First-principles data

HSEsol predicts that tetragonal Ga4 Mn1 Pt5 (space group P4/mmm, no. 123) has a mean density of states in a window of roughly ±0.2 eV centred on E_F of 0.239 states/eV per atom, a spin polarisation near the Fermi level of 5.73 % and a largest on-site spin moment of 4.321 μ_B.
TM predicts that BaAuAg (space group C2/m) (-2.25% uniaxial strain along [100]) has a mean density of states in a window of roughly ±0.2 eV centred on E_F of 0.397 states/eV per atom.
SCAN+rVV10 predicts that cubic Ni3 Si1 (space group Fm-3m, no. 225) has a mean density of states in a window of roughly ±0.2 eV centred on E_F of 0.631 states/eV per atom and a mean Fermi velocity ⟨v_F⟩ of 4.761 10⁵ m/s.
BEEF-vdW gives trigonal Ag2 Al4 Cu1 Ir1 (space group P3m1, no. 156) (biaxial ε_∥ = +1.5%, (0001) plane) a mean density of states in a window of roughly ±0.2 eV centred on E_F of 0.251 states/eV per atom, an E_strained − E_unstrained of 5.011 meV/atom and a half-trace of the in-plane stress tensor (compression negative) of 3.252 GPa.
mTASK predicts that Fe2PtPd3Ir2 (space group Pmmm) has a mean density of states in a window of roughly ±0.2 eV centred on E_F of 0.646 states/eV per atom, a spin polarisation near the Fermi level of 27.93 % and a largest on-site spin moment of 3.655 μ_B.
HSE predicts that tetragonal Al1 Sn1 Ta4 (space group I422, no. 97) (fixed Ta4AlGe cell) has a mean density of states in a window of roughly ±0.2 eV centred on E_F of 0.449 states/eV per atom.
LDA (VWN) gives cubic Bi2 Cd1 Sn1 (space group Fm-3m, no. 225) (at 3 gigapascals) a mean density of states in a window of roughly ±0.2 eV centred on E_F of 0.574 states/eV per atom and a mean Fermi velocity ⟨v_F⟩ of 8.659 10⁵ m/s.
LDA gives orthorhombic Si1 Ti1 (space group Cmmm, no. 65) a mean density of states in a window of roughly ±0.2 eV centred on E_F of 0.550 states/eV per atom and a mean Fermi velocity ⟨v_F⟩ of 4.536 10⁵ m/s.
revTPSS gives cubic Co1 Rh1 Ti1 Tl1 (space group F-43m, no. 216) a mean density of states in a window of roughly ±0.2 eV centred on E_F of 0.426 states/eV per atom, a mean Fermi velocity ⟨v_F⟩ of 3.764 10⁵ m/s, a spin polarisation near the Fermi level of 75.14 % and a largest on-site spin moment of 1.130 μ_B.
HISS gives beta-ZrSi (space group Cmcm, no. 63) a mean density of states in a window of roughly ±0.2 eV centred on E_F of 0.212 states/eV per atom and a mean Fermi velocity ⟨v_F⟩ of 5.789 10⁵ m/s.
LDA gives orthorhombic Ge1 Si1 Ta1 Zr1 (space group Pmmm, no. 47) a mean density of states in a window of roughly ±0.2 eV centred on E_F of 0.509 states/eV per atom and a mean Fermi velocity ⟨v_F⟩ of 5.801 10⁵ m/s.
rev-vdW-DF2 predicts that monoclinic Pt1 S1 Se3 Te2 Zr2 (space group Cm, no. 8) has a mean density of states in a window of roughly ±0.2 eV centred on E_F of 0.397 states/eV per atom.